Calculated properties

Rh thermal ALD on Rh(111) with a RhCp(C2H4)2–NH3–H2 pulse sequence, doses: 10 Pa for 2 s then 100 Pa for 10 s then 100 Pa for 10 s, with 5 s purges
functional: a mean-field microkinetic model on r2SCAN+rVV10//rev-vdW-DF2 (worse than guessing on published processes)
remark: this model missed its lab check; the model has no sink for the precursor's carbon, so any that stays limits growth; the slab's lower magnetic state isn't used; self-limited growth
net areal density of Rh atoms added per cycle at 300 °C: 2.0 atoms/nm²
net areal density of Rh atoms added per cycle at 400 °C: 2.1 atoms/nm²

thermally driven atomic layer deposition of RhSi on RhSi(011) (MnP prototype, b < a < c, Si termination) with the [Rh(η5-C5H5)(CO)2] half-cycle followed by the SiH2Cl2 half-cycle, doses: 10 Pa for 2 s then 100 Pa for 10 s, with 5 s purges
functional: a mean-field microkinetic model on rev-vdW-DF2 (worse than guessing on published processes)
remark: this model missed its lab check; the model has no sink for the precursor's carbon, so any that stays limits growth; some by-products' volatility is assumed; no growth of RhSi, with solid SiC favoured; that may be false, as this functional puts deposition too far uphill
net areal density of Rh atoms added per cycle at 200 °C: 0.00 atoms/nm²
net areal density of Si atoms added per cycle at 200 °C: 0.00 atoms/nm²